1. exit-channel complex of the gas-phase protolysis Sn(N(CH3)2)4 + N2H4 ⟶ Sn(N(CH3)2)3(NH2NH) + HN(CH3)2, singlet spin state: ωB97X-D3(BJ) H-N distance (bond that the reaction forms) 1.02 Å, H-N Mayer bond order (bond that the reaction forms) 0.93
2. product complex of the gas-phase protolysis Ta((CH3)3CN)(N(CH3)2)3 + CH3OH → Ta((CH3)3CN)(N(CH3)2)2(CH3O) + HN(CH3)2, singlet spin state: ωB97X-D3(BJ) H-N distance (bond that the reaction forms) 1.02 Å, H-N Mayer bond order (bond that the reaction forms) 0.95
3. the transition state of the gas-phase silylation Hf(N(CH3)2)4 + SiHCl3 → Hf(N(CH3)2)3(SiCl3) + HN(CH3)2, singlet path: ωB97X-D3(BJ) H-N distance (forming bond) 1.35 Å, H-N Mayer bond order (forming bond) 0.27
4. transition state of the gas-phase reaction Mo(N(CH3)2)4 + Si(OH)(NH2)3 → Mo(OSi(NH2)3)(N(CH3)2)3 + HN(CH3)2, singlet path; second reactant: a molecular model of a silanol on nitride; surface modeled: silicon nitride: ωB97X-D3(BJ) H-N distance (forming bond) 1.31 Å, H-N Mayer bond order (forming bond) 0.38
5. the transition state of the gas-phase reaction MoCp2 + cyclo[NHSiH2NHSiH2] → MoH(cyclo[NSiH2NHSiH2])Cp2, triplet path; second reactant: a molecular model of a silazane ring of two Si; surface modeled: silicon nitride: ωB97X-D3(BJ) H-N distance (breaking bond) 1.37 Å, H-N Mayer bond order (breaking bond) 0.30, Mo-H distance (forming bond) 1.72 Å, Mo-H Mayer bond order (forming bond) 0.59, Mo-N distance (forming bond) 2.14 Å, Mo-N Mayer bond order (forming bond) 0.40
6. the gas-phase addition Mo((CH3)3CN)2(N(CH3)2)2 + N2H4 → Mo((CH3)3CNH)((CH3)3CN)(N(CH3)2)2(NH2NH): ωB97X-D3(BJ) H-N distance (broken bond, in the product) 4.06 Å, H-N Mayer bond order (broken bond, in the product) 0.00, Mo-N distance (new bond in the product) 2.03 Å, Mo-N Mayer bond order (new bond in the product) 1.04, H-N distance (new bond in the product) 1.01 Å, H-N Mayer bond order (new bond in the product) 0.93
7. saddle point on the gas-phase silylation path Zr(N(CH3)2)4 + SiH4 → Zr(N(CH3)2)3(SiH3) + HN(CH3)2, reaction path with spin multiplicity 1: ωB97X-D3(BJ) H-N distance (forming bond) 1.36 Å, H-N Mayer bond order (forming bond) 0.30
8. precursor complex for gas-phase formation of Mo(NH2NH)(OH)Cl3 by addition of MoOCl3 and N2H4, doublet state: ωB97X-D3(BJ) H-N distance (bond that the reaction breaks) 1.02 Å, H-N Mayer bond order (bond that the reaction breaks) 0.94, Mo-N distance (bond that the reaction forms) 2.21 Å, Mo-N Mayer bond order (bond that the reaction forms) 0.56, H-O distance (bond that the reaction forms) 3.12 Å, H-O Mayer bond order (bond that the reaction forms) 0.00